Calculated properties

With r2SCAN meta-GGA, we obtain for Nd8V7SiO32 (space group I222, #23) a formation energy of -3.21 eV/atom.

With r2SCAN meta-GGA, we obtain for Li13GaNb14O28 (space group P-3, #147) a formation energy of -2.51 eV/atom.